First-principles data

## Ge6S5 (C2/m)
DFT-PBEsol results
formation energy: -0.12 eV/atom